DFT results

Compound  Space group  System  Theory  Result
rhombohedral ordered AlP$_{0.5}$As$_{0.5}$  No. 160  under biaxial strain of +4.5% in the (0001) plane, other dimensions fixed  DFT-PBEsol  energy relative to the unstrained cell 47.92 meV/atom; mean in-plane stress, positive in tension 7.197 GPa
Cr2Tl  I4/mmm  -  DFT-PBE  density of states within about 0.2 eV of the Fermi level 0.919 states/eV per atom; mean Fermi velocity 2.988 10⁵ m/s